DFT results

crystal	symmetry	theory	average Co-site bond length (12 nearest neighbors) [Å]
monoclinic La2CoRu2Ni	C2/m, #12	r²SCAN	2.898
Zr4CoPt3Ge4	Pm	r²SCAN	2.816
monoclinic Pt2NiCo3	C2/m, #12	r²SCAN	2.609